Crystal  Symmetry  Method  Result
SnGeSc4Te8  R3m, #160  DFT-LDA  hole mass (harmonic mean over directions) 0.754 m_e
MgGa2Se4  R3m, #160  DFT (PBEsol)  volume 22.6 Å³/atom